We ran PBEsol on ordered Sc0.8In0.2N in C2/m and found that its electron effective mass m* is 0.41 m_e.

When zinc-blende InP in F-43m (-1% biaxial strain in the (001) plane) is calculated with PBE+D4, the electron effective mass m* is 0.05 m_e. As measured, unstrained InP (F-43m) has an electron mass of 0.077 m_e (at Γ).

When ordered K0.5Na0.5Cl in P-3m1 (+0.75% biaxial strain in the (0001) plane) is calculated with PBE, the electron effective mass m* is 0.43 m_e.

When BaO4Te in F-43m is calculated with LDA, the electron effective mass m* is 0.35 m_e.

We ran r²SCAN on O4SiTi in F-43m and found that its electron effective mass m* is 3.93 m_e.

When R-phase BiFeO3 (+1.5% biaxial strain in the (0001) plane, other dimensions held) is calculated with PBE (remark: doubtful), the electron effective mass m* is 7.54 m_e.

We ran r²SCAN on AlPb2NbO6 in Pmm2 (on the lattice of ScPb2NbO6) (remark: doubtful) and found that its electron effective mass m* is 1.40 m_e.

When rutile-type CaCl2 is calculated with SCAN, the electron effective mass m* is 0.88 m_e.